Within r²SCAN, 9R-barium metasilicate is found to have a hole self-trapping energy of 0.55 eV and a depth of the self-trapped hole's level of 1.99 eV.
strontium stannate (SrSnO3) (Imma) was studied in r²SCAN+rVV10, where its mean electron mass equals 0.34 electron masses.
silicon (dopant: gallium, concentration: 10^19 atoms/cm³, growth temperature: 1100 °C) was studied in our DFT code (r²SCAN) (remark: an upper limit), where its log10 of the compensating charge per cm³ equals 12.
The (101) face of Sc3CoC4 (scandium cobalt carbide) (Immm) (spin polarisation off) was studied in r²SCAN, where its surface energy equals 2.3 J/m².
3C-SiC:NV⁻ (1% C-13, 3.5% Si-29) at an applied strain of (+1, +1, 0)% was studied in r²SCAN with broken-symmetry determinants, where its zero-spin state above the triplet equals 0.19 eV.
AlO(OH) (Pmn21) was studied in r²SCAN, where its energy of formation equals -2.5 eV per atom. As measured, AlO(OH) (boehmite, Cmcm) has a formation enthalpy of -985.3 kJ/mol (298 K).
A H_i center in potassium lanthanum sulfide (KLaS2) (R-3m) was studied in r²SCAN, against HSE06's band edges, where its interstitial hydrogen's donor level below the conduction-band bottom equals 1.29 eV, its defect's acceptor level, above the valence-band top equals 2.22 eV and its defect's deepest level, from the nearer band edge equals 1.29 eV.
the Si(O)(O)–Si dimer bearing HO on the left and CCH on the right (−0.5% applied strain) was studied in VASP (PBE, initial state), where its Si 2p shift of the left atom equals 1.41 eV and its Si 2p shift of the right atom equals 0.09 eV.
SrMg2H6 (strontium magnesium hydride) (P4/mmm) was studied in r²SCAN, where its theoretical band gap equals 3.3 eV.
bismuth chloride (BiCl3) (Fddd) was studied in r²SCAN+rVV10, where its theoretical band gap equals 3.8 eV.
Within r²SCAN, Cd1 O4 Rb2 Si1 (C222_1) is found to have a volume of 17 Å³ per atom.
Se1 Si1 Ti1 (P4/nmm) was studied in r²SCAN+rVV10, where its energy of formation equals -1.0 eV per atom.